Calculated properties

| formula | symmetry | method | abs. cross section per particle volume (small sphere in water, 400–700 nm) [μm²/μm³] | abs. cross section per particle volume (small sphere in water, 700–1350 nm) [μm²/μm³] |
|---|---|---|---|---|
| RbSn4S8 | C2/m | r²SCAN+rVV10 | 0.88 | 4.6 |